Computed values

- TaNbAsP (space group Imm2, orthorhombic), superlattice with 1/1 periodicity: RPBE calculated band gap Eg 0.0 eV
- NaAuO (space group Cmme, orthorhombic): HSE06@PBE calculated band gap Eg 3.1 eV
- MoSeTe, two-dimensional (2D) nanosheet: DFT (r2SCAN) calculated band gap Eg 1.4 eV
- GaAlNAs (space group P3m1, trigonal): SCAN calculated band gap Eg 0.0 eV
- aluminium oxide (Al₂O₃) (space group Cmc2₁, orthorhombic): DFT-PBEsol calculated band gap Eg 4.2 eV [experiment: Al2O3 (phase not stated): band gap = 9.0 eV]
- Co₂Ni₂CuPd (space group P3m1, trigonal), superlattice with 1/1 periodicity: RPBE calculated band gap Eg 0.0 eV
- MoS2, sheet: DFT (LDA) calculated band gap Eg 1.8 eV
- ordered Si₀.₅Ge₀.₅O₂ (space group F4̄3m, cubic), superlattice with 1/1 periodicity: GW (G0W0 from PBE) calculated band gap Eg 7.8 eV
- cuprous iodide (CuI), two-dimensional (2D) nanosheet, parallel-stacked bilayer, I on top of I: r2SCAN+D3(BJ) calculated band gap Eg 2.3 eV
- CsRbAu₂Te₂ (space group P2/m, monoclinic), superlattice with 2/2 periodicity: hybrid DFT (HSE06) calculated band gap Eg 1.7 eV
- ordered In₀.₅Ga₀.₅S, two-dimensional (2D) nanosheet, bilayer, parallel stacking, S over In: hybrid DFT (HSE06) calculated band gap Eg 2.4 eV
- BST 50/50 (BaSrTi₂O₆) (space group P4/mmm, tetragonal), superlattice with 1/1 periodicity: DFT (r2SCAN) calculated band gap Eg 2.2 eV [experiment: Ba0.5Sr0.5TiO3 (alloy, Pm-3m): optical gap = 3.96 eV (film)]